First-principles data

Formula; Symmetry; Case; Theory; Result
HfC; Fm-3m; Sb replacing Hf; r²SCAN; "Bader charge on Sb 1.77 e; local magnetic moment on Sb 0 Bohr magnetons; defect relaxation volume 1.4 Å3; d_min(Sb-C) 2.32 angstrom"
ZrN; Fm-3m; Sb diffusing interstitially; r²SCAN; "Bader charge of Sb in the lowest-energy configuration -1.40 e; m_Sb, lowest-energy state 0 Bohr magnetons; ΔV_rel (ground state) 37.5 Å3; shortest Sb-Zr distance in the lowest-energy state 2.57 angstrom; shortest Sb-N distance in the lowest-energy state 3.24 angstrom"